Simulation summary

At the r2SCAN meta-GGA level, cubic Rb$_2$AgInF$_6$ (Fm-3m) shows a mean Bader charge (Rb) of 0.92 e, a mean Bader charge (Ag) of 0.81 e, a mean Bader charge (In) of 2.16 e and a mean Bader charge (F) of -0.80 e.

According to r²SCAN+U+rVV10, monoclinic Tl$_3$V$_2$Cl$_9$ (Cm) has a mean Bader charge (Tl) of 0.80 e, a mean Bader charge (V) of 1.76 e and a mean Bader charge (Cl) of -0.66 e.

At the r2SCAN meta-GGA level, cubic Cu$_3$MgScSe$_4$ (P-43m) shows a mean Bader charge (Cu) of 0.33 e, a mean Bader charge (Mg) of 1.67 e, a mean Bader charge (Sc) of 1.64 e and a mean Bader charge (Se) of -1.07 e.

According to r²SCAN+U, SrFe(AsO4)2 (C2/m) has a mean Bader charge (Sr) of 1.72 e, a mean Bader charge (Fe) of 2.06 e, a mean Bader charge (As) of 2.83 e and a mean Bader charge (O) of -1.18 e.

At the r2SCAN meta-GGA level, Hf2MnAl3 (R-3m) shows a mean Bader charge (Hf) of 1.00 e, a mean Bader charge (Mn) of -1.11 e and a mean Bader charge (Al) of -0.30 e.

According to r²SCAN+U, PrCu3Ru4O12 (Im-3) has a mean Bader charge (Pr) of 2.22 e, a mean Bader charge (Cu) of 1.15 e, a mean Bader charge (Ru) of 1.79 e and a mean Bader charge (O) of -1.07 e.

According to r²SCAN+rVV10, triclinic C$_{18}$H$_{15}$BrNO$_3$P (P-1) has a mean Bader charge (C) of 0.04 e, a mean Bader charge (H) of 0.10 e, a mean Bader charge (P) of 3.80 e, a mean Bader charge (O) of -1.45 e, a mean Bader charge (N) of -1.68 e and a mean Bader charge (Br) of -0.09 e.

At the r²SCAN+rVV10 level, rhombohedral Y$_8$AgGe$_3$Te$_4$ (R-3m) shows a mean Bader charge (Y) of 1.71 e, a mean Bader charge (Ag) of -1.53 e, a mean Bader charge (Ge) of -2.13 e and a mean Bader charge (Te) of -1.44 e.